Compound; Symmetry; Theory; Remark; CBM effective mass [m0]
N1 Nb1 O2 Pb1; P4/mmm, #123; r2SCAN; doubtful: the gap is so narrow that the bands may be inverted; 0.49